Simulation summary

Within DFT-PBEsol, CoPt2Al4 (C2/m) is found to have a mean distance from the Co site to its 6 nearest neighbours of 2.423 Å.
Within r2SCAN+D3(BJ), CoV$_2$S$_6$ (C2/m, #12) is found to have a mean distance from the Co site to its 6 nearest neighbours of 2.260 Å.
CoSnTe (P21/c) was studied in DFT (r2SCAN), where its mean distance from the Co site to its 6 nearest neighbours equals 2.559 Å.
Within hybrid DFT (HSE06), Co2BiAsS2 (P21) is found to have a mean distance from the Co site to its 6 nearest neighbours of 2.399 Å.